Simulation summary

HSE06+SOC gives holes in orthorhombic SiP in Cmc21 a thermopower S with 1e+21 carriers/cm³ at 300 K of 54 μV/K.

r2SCAN with HSE06 band edges gives interstitial Be in Zn2BeO3 in Imm2 (in the growth that favours it most) (remark: further charges may be stable) a formation energy at the VBM for charge state +1 of 0.58 eV.

r2SCAN meta-GGA predicts that AuLa$_4$Rh$_3$ in #25 has a V$_{zz}$(Au) of 21.8 ×10²¹ V/m², an EFG asymmetry parameter η at the Au site of 0.23, a size of the Au NMR quadrupolar coupling C$_Q$ of 289 MHz and a highest pure quadrupole resonance frequency of gold of 146 MHz.

r2SCAN meta-GGA gives BaCa$_2$Sr$_4$ in #12 a Drude plasma frequency of 0.73 eV, a root-mean-square Fermi velocity of 1.72 ×10⁵ m/s, a ρ·λ of 173 ×10⁻¹⁶ Ω m², an ω$_p$,min of 0.51 eV, an ω$_p$,max of 0.83 eV and a ρ × λ (best axis) of 135 ×10⁻¹⁶ Ω m².